| formula | symmetry | case | functional | surface energy γ [J m-2] |
|---|---|---|---|---|
| AlInSe2 | I4/mcm | (100) face, 4.1 Å thick | MACE-MPA-0 (machine-learned potential) | 0.2 |
| Ag5Au6Ge | Immm | (001) face, 6.1 Å thick | DFT-PBEsol | 1.2 |